Computed values

non-polar orthorhombic (Pbcn) HfO2, clamped to the polar phase's (001) plane at -2% biaxial strain, in its own lowest orientation by HSE06 on r2SCAN+rVV10 geometries (remark: not checked against measurements) → highest occupied state relative to that of the polar Pca2_1 film (anion alignment) -0.47 eV, conduction-band-minimum shift from the polar Pca21 film's value, anion-aligned 0.04 eV
a free-standing (-111) film of 4 cation layers cut from monoclinic (P21/c) Hf0.5Zr0.5O2, Hf and Zr in alternate planes, bare by r2SCAN+rVV10 (remark: not checked against measurements; the k-mesh can miss a band edge) → mean electron affinity χ of the two faces, referenced to the bulk conduction band minimum 2.94 eV
clean molybdenum (110) surface, MoCl5 adsorbed on a full inhibitor layer of pinacolborane (bound by HBpin → BC6H12O2* + ½ H2; 2.6 per nm²), less one molecule per cell,, 1.54 nm² cell by transition-state theory on r2SCAN+rVV10 (remark: not checked against measurements; with estimated vibrations) → activation energy for molecular desorption from the Arrhenius equation at 400 °C 6.73 eV, log10 of the attempt frequency for molecular desorption in s⁻¹ at 400 °C 18.1, base-10 logarithm of the rate constant for desorption of the intact molecule in s⁻¹ at 250 °C -46.9, base-10 logarithm of the rate constant for desorption of the intact molecule in s⁻¹ at 400 °C -32.4, base-10 logarithm of the rate constant for desorption of the intact molecule in s⁻¹ at 550 °C -23.2
gas-phase reaction HfCp2Cl2 + HOSiH2OSiH2OH → Hf(OSiH2OSiH2OH)CpCl2 + CpH, path: direct proton transfer from the second OH; second reactant: a molecular model of a pair of neighbouring silanols; surface modeled: silica by PBE0-D3(BJ)//ωB97X-D3(BJ) (remark: not checked against measurements; part of the path wasn't followed, so the barrier may be higher; a far lower saddle may exist) → singlet TS enthalpy at 298 K with respect to the isolated reactants (step 2 of 2) 20.0 kJ mol⁻¹
B-tantalum(V) oxide, Zn_Ta by DFT-HSE06 → lower limit of the stable charge states -3 e
*CHCO → *CHC + *O over Ru(10-15) by r2SCAN+rVV10//rev-vdW-DF2 (remark: not checked against measurements) → ΔE_r (each adsorbed species calculated separately) -1.32 eV
amorphous SiO2 surface with OH at an areal density of 4.1 nm⁻², C atom (in C8H20HfO4; bonded to 2 H, O and C; C-O 1.45 Å, C-C 1.51 Å) of reacted Hf(OEt)4 (split into C6H15HfO3 (on O) and C2H5O (on Si)), coverage 0.34 per nm² by PBEsol ΔSCF on r2SCAN+rVV10 geometries (remark: not checked against measurements; one small patch, and a learned potential made the glass; the surface is metastable, as it has a lower form; other products may be lower) → core-level C 1s binding-energy shift (relative to C bonded to 2 H, O and C in gaseous Hf(OEt)4) 0.31 eV
polar orthorhombic (Pca21) ZrO2 with Ba on 6.25% of the cation sites and compensating vacancies on 3.12% of the O sites, (001) film at 0% biaxial strain, one quasi-random Zr30Ba2O62 cell, single domain, axis 1 the long one and 3 along the polarization as counted from fluorite by DFT-r2SCAN (remark: not checked against measurements) → e33 -1.55 C/m², e31 -1.88 C/m², e32 -2.37 C/m², e15 -0.45 C/m², e24 0.50 C/m²
substitutional Cu on the Si site at the (112)[1-10] symmetric tilt grain boundary of C11b MoSi2, 1.22 solute atoms per nm² by DFT-r2SCAN (remark: not checked against measurements) → segregation energy relative to the equivalent site in bulk MoSi2 (negative if bound), most stable site -0.68 eV
TaSi2 (tantalum disilicide) (P6_222), migration of the Si vacancy, self-diffusion by RPBE on r2SCAN geometries (remark: not checked against measurements; activation energies built on it missed their lab check) → E_m in the (001) plane 0.67 eV, upper bound on the barrier to 3D long-range migration, E_m 0.80 eV
Cd in hcp Ti at the symmetric tilt grain boundary with boundary plane (10-11) and rotation axis [1-210], one solute atom per 0.78 nm² by DFT-r2SCAN (remark: this method missed its lab check) → minimum segregation energy over all sites, relative to a substitutional site in bulk Ti (negative if bound) -0.11 eV
bulk solid GaF3 (R-3c), etch reaction GaF3(s) + TMEDA(g) → GaF3(TMEDA)(g) (TMEDA = tetramethylethylenediamine) by HSE06-D3(BJ)//r2SCAN+rVV10 (remark: only r2SCAN+rVV10 has a lab check's verdict) → overall reaction energy per atom removed 0.43 eV
amorphous indium gallium oxide with an atomic In:Ga ratio of 1:1, O atom (bonded to 1 In and 2 Ga; 3.13 Å from the defect) at interstitial H (charge -1; as a hydroxyl; nearest metals Ga at 2.6 Å, In at 2.6 Å, In at 2.6 Å, In at 2.7 Å and In at 3.2 Å) by DFT-r2SCAN (remark: such values missed their lab check; a learned potential made the glass; it may ionize in a larger cell; metals trap two of the electrons, and in HSE06 such forms are almost never as stable as charge +1; the sign means little, as η is near 1) → electric quadrupole coupling constant C_Q of the O-17 nucleus 4.03 MHz, η (EFG) 0.90
isolated In⁰–Pt⁰ atom pair, lowest electronic state found, relative to the separate atoms by scalar-relativistic Hartree-Fock (remark: not checked against measurements; lacks spin-orbit coupling, which matters here) → interaction energy at a separation of 1.8 Å 8.466 eV, interaction energy at a separation of 2 Å 2.362 eV, interaction energy at a separation of 2.2 Å 0.005 eV
amorphous form of InGaZnO4, Ga atom (bonded to 4 O; 3.75 Å from the defect) at an O vacancy holding one H (charge -1; as H on metal; the missing O was bonded to 3 In and 1 Ga; nearest metals Ga at 2.0 Å, Ga at 2.2 Å, In at 2.3 Å, In at 2.3 Å and In at 2.9 Å) by DFT-r2SCAN (remark: such values missed their lab check; a learned potential made the glass; metals trap two of the electrons, and in HSE06 such forms are almost never as stable as charge +1; includes a lasting rearrangement of the glass) → ⁷¹Ga C_Q 15.0 MHz, η (EFG) 0.53
Cl on O's site in amorphous In-Ga-Zn oxide (In:Ga:Zn = 1:1:4), at an O site originally bonded to Ga at 1.85 Å, Ga at 1.85 Å, Zn at 1.92 Å, Fermi level at the conduction band minimum, against ½Cl2 and ½O2 by DFT-HSE06 (remark: a learned potential made the glass; not checked against measurements; one site in one model) → E_form, charge state +1 2.44 eV
adsorbate-free Rh(111), surface Rh atom (bonded to 9 Rh, and to Cl of the adsorbate; level with the adsorbate-free surface's top heavy atom; one of 3 alike) beside adsorbed atomic Cl, coverage 1.01 per nm² by RPBE ΔSCF on r2SCAN+rVV10 geometries → E_B(Rh 3d5/2) (E_F = 0, calibrated to one experimental line) 306.87 eV, Rh 3d5/2 binding energy shift relative to the substrate peak -0.35 eV
HCOOH adsorbed on the Ir (111) facet by optB88-vdW//rev-vdW-DF2 (remark: the same calculation in rev-vdW-DF2 missed its lab check on binding energies) → harmonic free energy of adsorption at 10 Pa and 200 °C 0.47 eV, harmonic free energy of adsorption at 10 Pa and 300 °C 0.71 eV, harmonic free energy of adsorption at 10 Pa and 400 °C 0.96 eV
*Al(CH3CH(CH2)CH3)3Cl → *Al(CH3CH(CH2)CH3)3 + *Cl on RhAl(110) (Al/Rh termination) by optB88-vdW//rev-vdW-DF2 (remark: this method puts whole depositions too far uphill) → ΔE_r (each adsorbed species calculated separately) -0.25 eV
dissociative electron attachment to gas-phase PtS yielding S⁻ and Pt by PBE0-D3(BJ)//ωB97X-D3(BJ) (remark: not checked against measurements; includes a large, rough spin-orbit shift; a ground state's spin is unsure) → thermochemical threshold at 0 K 1.95 eV
Si(100)-(2×1):Cl with one Cl per dimer atom, GeH4 adsorbed, 1.18 nm² cell by transition-state theory on rev-vdW-DF2//r2SCAN+rVV10 (remark: not checked against measurements) → base-10 logarithm of the rate constant for desorption of the intact molecule in s⁻¹ at 350 °C 13.1, base-10 logarithm of the rate constant for desorption of the intact molecule in s⁻¹ at 450 °C 13.1
NbAs (niobium monoarsenide) (I4_1md), freestanding (001) thin film (t = 1.77 nm), 12 atomic layers, unlike faces with the top one Nb-terminated, with 8.3 O atoms/nm² adsorbed in an ordered layer on the top face by DFT-r2SCAN (remark: not checked against measurements; for the clean film: magnetic here, unlike the bulk, perhaps spuriously) → [E(slab + n O) − E(slab) − (n/2) E(O2)]/n without ZPE -4.07 eV
AlEt3 adsorbed on bare C54-TiSi2(001), coverage 0.64 per nm², intact by rev-vdW-DF2 (remark: the thin slab distorts; the surface is metastable, as it has a lower form) → shortest interfacial C-Ti bond, adsorbate C to substrate Ti 2.47 angstrom
VSi2 (vanadium disilicide) (P6_222), substitutional Si on the V sublattice paired with a single V vacancy by RPBE + transition-state theory with r2SCAN vibrations (remark: the same calculation in r2SCAN missed its lab check on diffusion in compounds; a lower path may exist; uses lower magnetic states in which it wasn't relaxed) → log10(D_defect,c / cm² s⁻¹) at 300 °C -36.9